Calculated properties

Crystal & Space group & Case & Functional & Remark & Result \\
\hline
h-BN-like AlN with 33.3% Y substitution on the cation sublattice, layers constrained to be planar & - & clamped to the wurtzite phase's (0001) plane at +1% biaxial strain, one quasi-random Al32Y16N48 cell & HSE06 on r2SCAN+rVV10 geometries & not checked against measurements & energy relative to the wurtzite film 276.0 meV per formula unit \\
A-lanthanum sesquioxide & - & Sr–Y defect pair (Sr$_{\mathrm{La}}$–Y$_{\mathrm{La}}$), charge 0, spin 1/2, about C1 symmetry, nucleus: La with 7 O at 2.32 to 2.79 Å, 4.77 Å from the atom with the most spin & DD-PBE0 on HSE06 geometries & a lower, rearranged state exists & net unpaired spin inside the atomic Voronoi polyhedron 0.002 electrons \\
Sc–N bond cleavage in Sc(OH)F(H$_2$O)-NHSc(OH)$_2$(H$_2$O) (a cluster model of ScN) by H$_3$PO$_4$ in aqueous solution & - & 3 further explicit waters, etchant at 1 mol/L, a path on which the metal first binds the new group & B3LYP-D4/C-PCM & this method missed its lab check; the metal has fewer neighbors than in many solids, so may react far more easily than its film; the metal may hold too few waters; ωB97M-V's barriers on metals are below measured ones; forms with a further bridge, which can be much lower, were left out & free-energy increase ΔG at 25 °C between the two states identified by ωB97M-V as setting the barrier 54.8 kJ/mol \\
indium zinc oxide (amorphous, 1 In per 2 Zn) & - & O atom (bonded to 1 In and 3 Zn; 3.26 Å from the defect) at an O vacancy (charge 0; the missing O was bonded to 2 In and 1 Zn; nearest metals Zn at 1.6 Å, In at 1.7 Å, In at 1.8 Å, In at 3.3 Å and Zn at 3.6 Å) & LAK on r2SCAN geometries & such values missed their lab check; a learned potential made the glass & C_Q(¹⁷O) -2.74 MHz \\
α-cristobalite SiO$_2$(101) with 4.9 Q³ silanols/nm² & - & C atom (in C4H12NO3Si; bonded to N and 3 C) of the adsorbed product of the step O-SiH2(NHtBu)* + O3 → O-SiH(NHtBu)(OOOH)* (earlier: SiH2(NHtBu)2 binds at O-H and loses NHtBu as tBuNH2), coverage 0.61 per nm² & r2SCAN ΔSCF on r2SCAN+rVV10 geometries & not checked against measurements; the product may have lower forms & core-level C 1s binding-energy shift (relative to C bonded to N and 3 C in gaseous SiH2(NHtBu)2) 0.22 eV; initial-state part of the C 1s shift (relative to C bonded to N and 3 C in gaseous SiH2(NHtBu)2) 0.77 eV; final-state (screening) part of the C 1s shift (relative to C bonded to N and 3 C in gaseous SiH2(NHtBu)2) -0.55 eV \\
interstitial H in amorphous Sn-Zn-O with an Sn/Zn atomic ratio of 2/1 & - & mean over sites & HISS & a learned potential made the glass; not checked against measurements; in r2SCAN it would probably ionise first at most sites; a larger cell would probably lower r2SCAN's barrier at some sites & lowest saddle-point energy relative to the initial site for one H hop between metals, q = -1 0.92 eV \\
atomic H adsorbed on Si-terminated tetragonal WSi2(112) precovered with 18.5 W per nm² & - & 1.24 nm² cell & rev-vdW-DF2 & the layer is metastable & minimum adsorbate–surface H–W distance 1.88 Å \\
clean W(110) & - & band of the symmetric W-O stretch of O bonded to Mo and two W (mixed with the Mo-O stretch of O bonded to Mo and two W; one mode per cell) at the reacting site after the step MoO2Cl2 → MoO2Cl* + Cl*, 1.1 nm² cell & r2SCAN+rVV10 & not checked against measurements; the product may have lower forms & infrared intensity I$_⊥$ (per cell, field perpendicular to the surface plane) 1.3 km/mol \\
Ir(CH$_2$CHCH$_2$)(CO)$_3$ on Ir(211) with 2.2 preadsorbed CH$_2$CHCH$_2$ per nm² & - & 1.82 nm² cell & rev-vdW-DF2 & this method missed its lab check on clean surfaces; it may split as it lands & adsorption energy ΔE$_{ads}$ (exothermic negative) -3.41 eV \\
free-standing (100) slab of polar orthorhombic (Pca21) Hf$_{0.5}$Zr$_{0.5}$O$_2$ with 6 cation layers & - & polar axis c, Hf and Zr in alternate planes, 1×2 cell, bare, doped with 1 Ce for Hf per 51 Å² cell, dopants in the outermost cation layer at the face with the lower vacuum level before doping & LDA on r2SCAN+rVV10 geometries & the same calculation in r2SCAN+rVV10 missed its lab check; the doped film is only metastable; includes a lasting rearrangement of the host & Ce segregation energy relative to the film centre, negative when favourable -0.981 eV per Ce \\
β-trisilicon tetranitride & P6$_3$/m, No. 176 & Ir atom occupying a Si lattice site (Ir$_{\mathrm{Si}}$), charge -2, spin 1/2, about C1 symmetry, nucleus: Si with 4 N at 1.64 to 1.76 Å, 3.14 Å from the atom with the most spin & DFT-HSE06 & the ground state is unsure; the isotropic part lacks core polarization & smallest-magnitude principal value of the ²⁹Si hyperfine tensor 7.02 MHz; intermediate-magnitude principal value of the ²⁹Si hyperfine tensor 9.44 MHz; ²⁹Si HF tensor principal value A$_{ii}$ (largest in magnitude) 10.4 MHz \\
single Zr atom on free-standing monolayer 1H-MoSe$_2$ with a single Mo vacancy & - & - & rev-vdW-DF2 on r2SCAN+rVV10 geometries & the same calculation in r2SCAN+rVV10 missed its lab check & binding energy at the most stable site, relative to the free atom (positive = bound) 12.69 eV; saddle-point energy for passing through, measured from the free-atom limit -6.45 eV; energy of the lowest-energy site referenced to the adatom on the pristine sheet -10.12 eV; energy difference between the penetration transition state and an adatom on the pristine sheet, positive if the transition state is higher -3.87 eV \\
H-passivated Si(100)-2×1 (one H on every dimer atom) after H-to-I exchange at an areal density of 3.4 nm⁻² & - & recoil ejection of I from the surface, kick along the outward normal to the I atom, which has 1 I-Si bond to the surface and is outermost, 1.18 nm² cell at 0 K & DFT-r2SCAN & on a coarse k-mesh that may miss the band edges & calculated band-gap energy of the slab before the impulse is applied 1.65 eV \\
cubic gold & Fm$\bar{3}$m, No. 225 & solute K atoms & DFT-r2SCAN & this method missed its lab check on differences between solutes & equilibrium E$_a$ for diffusion via vacancies, from the ground-state site 0.51 eV \\
bare alpha-MoO$_3$(010) & - & ligand transfer O* + CH3COCl → O-CO(CH3)* + Cl*, which hands Cl to a top Mo atom (originally bonded to 6 O), 1.29 nm² cell & RPBE//r2SCAN+rVV10 & not checked against measurements; the slab may be too thin & intrinsic activation energy (relative to the adsorbed reactant) 1.72 eV; transition-state energy vs. reactants at infinite separation 2.01 eV; transition-state energy relative to the final state, E$_{TS}$ − E$_{FS}$ 0.43 eV; max_(i<j) (E$_j$ − E$_i$) along the reaction path 2.01 eV \\
excess Ru atom in non-crystalline Y$_2$Si$_2$O$_7$ & - & charge +4, Fermi level at mid-gap, mean over cells' lowest sites & HSE06 on r2SCAN geometries & not checked against measurements; a learned potential made the glass & solution energy with a gas-phase Ru atom as reference -1.01 eV \\
fluorinated monoclinic HfO2(001), with 7.6 bridging F per nm², after adsorbing 3.8 HF per nm² & - & removal of one surface atom as H2O(g), 1.05 nm² cell & HSE06//r2SCAN+rVV10 & not checked against measurements; an upper bound; the starting surface has a lower form & lowest-energy removal cost among the sites examined, any ligands taken off the surface 1.69 eV \\
cassiterite (tin(IV) oxide) & - & Nb–Zn defect pair (Nb$_{\mathrm{Sn}}$–Zn$_{\mathrm{Sn}}$), charge +1, spin 1, about C1 symmetry, nucleus: Sn with 6 O at 2.02 to 2.21 Å, 3.69 Å from the atom with the most spin & DD-PBE0 on HSE06 geometries & - & net unpaired spin inside the atomic Voronoi polyhedron -0.007 electrons \\
ferroelectric lithium metatantalate & R3c, No. 161 & Ni atom occupying a Ta lattice site (Ni$_{\mathrm{Ta}}$), in the growth that favours it most, with chemical potentials relative to the elements of -1.31 eV for Ni and -8.51 eV for Ta & r2SCAN with HSE06 band edges & not checked against measurements & formation energy E$_f$ of the defect with charge +3 for a Fermi level at the top of the valence band 0.30 eV; formation energy E$_f$ of the defect with charge +2 for a Fermi level at the top of the valence band 1.21 eV; formation energy E$_f$ of the defect with charge +1 for a Fermi level at the top of the valence band 2.38 eV; formation energy E$_f$ of the defect with charge 0 for a Fermi level at the top of the valence band 3.82 eV; formation energy E$_f$ of the defect with charge -1 for a Fermi level at the top of the valence band 5.05 eV; formation energy E$_f$ of the defect with charge -2 for a Fermi level at the top of the valence band 7.29 eV \\
clean Pt(111) & - & ordered monolayer of the phosphonic acid C4H11O3P (R-PO(OH)2 → RPO3H* + ½ H2, R = butyl), 5 molecules per nm², 1 per cell & BEEF-vdW on rev-vdW-DF2 geometries & this kind of calculation missed its lab check; such changes were mostly too negative; includes a rearrangement of the surface & work function change upon coating -2.15 eV \\
N_O defect near the interface between amorphous SiO$_2$ and the amorphous InGaZnO$_4$ beneath it & - & 0.3 Å into the amorphous SiO2 from interface 1, at a site bonded to 1 In + 1 Si + 1 Zn & DFT-HSE06 & one site in one model & total spin magnetic moment (q = -1) 0.00 Bohr magnetons; distance from the N atom to its nearest bonded neighbor, Si, in the -1 charge state 1.740 Å; IAO atomic charge of N for the defect in charge state -1 -1.17 e \\
2H-aluminium nitride & - & Ga–vacancy defect pair (Ga$_{\mathrm{Al}}$–V$_{\mathrm{N}}$), net spin 0 μB at charge +1 and 1 μB at charge 0 & HISS & such values missed their lab check & Franck–Condon shift d$_{FC}$ in charge state +1, from the geometry of charge state 0 0.93 eV; dimensionless Huang–Rhys coupling constant S for the defect relaxing in charge state +1 from its charge 0 geometry 21; effective phonon frequency ħΩ for charge state +1 in the +1/0 configuration coordinate diagram 39 meV; Franck–Condon shift d$_{FC}$ in charge state 0, from the geometry of charge state +1 0.93 eV; dimensionless Huang–Rhys coupling constant S for the defect relaxing in charge state 0 from its charge +1 geometry 19; effective phonon frequency ħΩ for charge state 0 in the +1/0 configuration coordinate diagram 41 meV \\
extra nickel atom in amorphous SiOₓ where x = 1.75 & - & mean over cells' lowest sites & DFT-r2SCAN & not checked against measurements; the glass is a bond-switching model; charge or spin leaves the guest in some cells; an electronic state is unsure; inside a band & (+3/+2) thermodynamic transition level above the valence band edge -0.93 eV \\
wurtzite zinc monoxide & - & Ag–Mg defect pair (Ag$_{\mathrm{Zn}}$–Mg$_{\mathrm{Zn}}$), charge 0, spin 1/2, about C1 symmetry, nucleus: Mg with 4 O at 1.92 to 1.96 Å, part of the defect, 3.37 Å from the atom with the most spin & DFT-HSE06 & the isotropic part lacks core polarization & smallest-magnitude principal value of the ²⁵Mg hyperfine tensor 0.41 MHz; ²⁵Mg HFC principal component A$_{ii}$ (middle in magnitude) 0.76 MHz; largest-magnitude principal value of the ²⁵Mg hyperfine tensor 0.79 MHz \\
Ru replacing Sc at the coincidence heterointerface of Al$_3$Sc(111) and the N-terminated (0001) face of WC-prototype TaN & - & most stable site, one solute atom per 0.87 nm², matched at 1:4 surface cells, rotated by 0°, TaN strained by -1.6% and -1.6% & DFT-r2SCAN & an idealized interface, with no sites tried inside the TaN & closest Ru-Al separation at the solute atom 2.66 Å; Bader charge of the ruthenium solute -2.45 e; Voronoi cell volume of the Ru solute 15.7 Å^3 \\
gas-phase ligand-exchange reaction NbI$_5$ + TiCl$_4$ → NbClI$_4$ + TiCl$_3$I & - & - & PBE0-D3(BJ)//ωB97X-D3(BJ) & not checked against measurements & molar reaction enthalpy Δ$_r$H at T = 298 K 3.1 kJ/mol \\
the reaction OH* → H* + O* on Si-terminated IrSi(011) (axes b < a < c) precovered with 15.3 Si per nm² & - & 1.57 nm² cell & rev-vdW-DF2 & this method missed its lab check on clean surfaces' barriers; the barrier may be too high, as the path starts above the reactants' lowest state; the surface itself rearranges; the layer is metastable & energy barrier for the surface reaction from the adsorbed initial state 0.81 eV; transition-state destabilization relative to the clean surface, both energies referenced to the gas (positive = less stable) -0.78 eV \\
cubic perovskite strontium titanium trioxide & - & Se atom occupying an O lattice site (Se$_{\mathrm{O}}$) & DFT-HSE06 & a further charge may be stable & max. stable charge state q 4 e; lowest stable net charge 0.00 e \\
monoclinic zirconium(IV) oxide & - & As atom occupying an O lattice site (As$_{\mathrm{O}}$), on the O site with 3 Zr neighbours at a mean 2.09 Å, net spin 1 μB at charge +6 and 0 μB at charge +5, in a metastable form at charge +6 & DFT-r2SCAN & it has rearranged away from the named sites; one charge is never the lowest (negative U); an unsure charge correction; one charge would lose its carrier to a band; the host also self-traps holes; such energies were too low in their lab check & vertical optical transition energy for hole ionization at q = +6 0.49 eV \\
gaseous TiCl3(Me-amd) & - & name: trichloro(N,N'-dimethylacetamidinato)titanium & ωB97M-V//ωB97X-D3(BJ) & not checked against measurements & IE_v 8.76 eV; adiabatic ionization energy 8.19 eV; vertical electron affinity 1.77 eV; electron affinity E(optimized neutral) − E(optimized anion) 2.35 eV; vertical detachment energy of the anion 2.82 eV \\
amorphous InGaZnO4 with 6.9 OH per nm² & - & reaction O-H* + GaMe3 → O-GaMe2* + CH4 (first ligand exchange), 1.16 nm² cell & transition-state theory on RPBE//r2SCAN+rVV10 & r2SCAN+rVV10 missed its lab check on barriers; one patch of a glass that a learned potential made & log10 of the reaction rate per free site (s⁻¹) from the gas phase at 1 Torr and 400 °C -3.1; log_10 k(100 °C) for barrier crossing by the adsorbed reactant (k in s⁻¹) 5.1; log_10 k(200 °C) for barrier crossing by the adsorbed reactant (k in s⁻¹) 6.6; log_10 k(300 °C) for barrier crossing by the adsorbed reactant (k in s⁻¹) 7.6 \\
gaseous SiCl(OMe)2 & - & name: chlorodimethoxosilicon & binary-encounter-Bethe (BEB) theory on G0W0 levels//ωB97X-D3(BJ) & this method missed its lab check & peak total electron-impact ionisation cross-section 15.6 Å² \\